Calculations on Ta_Mg in CaIrO3-type MgSiO₃ (1 in 12) with N12 (remark: doubtful: it includes the strain energy of another functional's geometry) yield a substitution energy of 6.80 eV.
With mBEEF, we obtain for Sr substituting for Ba in Ba3Mg4Zn4 in I-42m (1 in 9) (remark: doubtful: it includes the strain energy of another functional's geometry) a substitution energy of 0.06 eV.